{"formula": "(101)-oriented α-cristobalite SiO2 with a single-silanol surface concentration of 4.9 × 10¹⁴ cm⁻²", "case": "W atom (in F4H3N2W; bonded to 4 F and 2 N, and to O of the surface) of the adsorbed product of the step O-WF5* + N2H4 → O-WF4(NHNH2)* + HF (earlier: WF6 binds at O-H and loses F as HF), coverage 0.61 × 10¹⁴ cm⁻²", "xc": "PBEsol ΔSCF on r2SCAN+rVV10 geometries", "remark": "not checked against measurements; the product may have lower forms; less sure, as electrons probably drifted into a level that the hole pulls down; less sure for a transition metal in a compound", "W 4f7/2 core-level shift with respect to W bound to 6 F atoms in gaseous WF6 [eV]": -3.23}